- AlCoRhTi(110) in P4mm, 8.5 Å thick: RPBE (remark: doubtful) near-Fermi-level density of states (DOS, window half-width ≈ 0.2 eV) 0.359 states/eV per atom